First-principles data

Calculations on a neutral vacancy on the Cd sublattice (V<sub>Cd</sub>) in Cd<sub>2</sub>SeTe in P-4m2, tetragonal (32-atom supercell, referenced to the pure elements) with DFT (PBEsol) yield a defect formation energy of 2.5 eV.
Calculations on a (110)-oriented fluorite-type platinum dialuminide surface in Fm-3m, cubic (d<sub>slab</sub> = 16.8 Å) with DFT (PBEsol) yield a density of states within about 0.2 eV of the Fermi level of 0.457 states/eV per atom.